Calculated properties

At the HSE06 on r²SCAN geometries level, an O atom (bonded to 1 In, 1 Ga and 2 Zn; 2.66 Å from the defect) at interstitial H (charge +1; as a hydroxyl; nearest metals In at 2.5 Å, Ga at 2.5 Å, Zn at 2.5 Å, In at 2.5 Å and In at 3.0 Å) in amorphous InGaZnO4 (remark: such values missed their lab check; a learned potential made the glass) shows a C_Q(¹⁷O) of -2.08 MHz.
At the r²SCAN+rVV10 level, AlEt3 adsorbed on α-cristobalite SiO2(101) with 4.9 Si-CH3 per nm² (molecular adsorbate, areal density 0.61 nm⁻²) (remark: not checked against measurements; counts from the monomer, though the vapour can be largely dimers) shows an adsorption energy (negative if bound) of -0.59 eV.